Calculated properties

Calculations on LaRh6Sn3Si (space group P-6m2) with r²SCAN yield a bulk modulus of 167 GPa.
Calculations on hexagonal LaMgAg2 (space group #194) with r²SCAN yield a bulk modulus of 60 GPa.
Calculations on orthorhombic Ca6MgAl2 (space group #71) with r²SCAN yield a bulk modulus of 26 GPa.
Calculations on tetragonal ZnBeSi2N4 (space group #82) with r²SCAN yield a bulk modulus of 224 GPa.
With r²SCAN, we obtain for U2IrC2 (space group I4/mmm) a bulk modulus of 180 GPa.
Calculations on C2H6O2 (space group P212121) with r2SCAN+rVV10 yield a bulk modulus of 13 GPa.
With r²SCAN, we obtain for cubic MgTiFe4 (space group #216) a bulk modulus of 107 GPa.
With r²SCAN, we obtain for hexagonal LaAu2In (space group #194) a bulk modulus of 87 GPa.
With r²SCAN, we obtain for monoclinic Cu5O2(SeO3)2Cl2 (space group #14) a bulk modulus of 38 GPa.
Calculations on tetragonal CaIr2Sb2 (space group #129) with r²SCAN yield a bulk modulus of 128 GPa.
With r²SCAN, we obtain for orthorhombic PbCrPa2O8 (space group #65) a bulk modulus of 154 GPa.
With r²SCAN, we obtain for tetragonal MnRh2Pt (space group #123) a bulk modulus of 222 GPa.